r2SCAN run on amorphous In-Ga-O with In:Ga = 1:2, O atom (bonded to 2 In and 1 Ga; 3.65 Å from the defect) at interstitial H (charge -1; as a hydroxyl; nearest metals Ga at 2.5 Å, In at 2.6 Å, Ga at 2.7 Å, In at 2.7 Å and In at 3.5 Å) (remark: such values missed their lab check; a learned potential made the glass; metals trap two of the electrons, and in HSE06 such forms are almost never as stable as charge +1; includes a lasting rearrangement of the glass) finished: C_Q (e²qQ/h) of ¹⁷O = 4.35 MHz, electric field gradient asymmetry parameter = 0.69
RPBE run on silicon dangling bond back-bonded to three oxygen atoms near the interface of SiO₂ with Si(110), 4.3 Å into the amorphous SiO2 from interface 2, total charge 0, reaction: Si• + H2 → Si-H + H (remark: one path at one site in one model; the products have a lower arrangement; no saddle lies above both ends; the same calculation in HSE06 missed its lab check) finished: energy of the transition state relative to the final state = 0.00 eV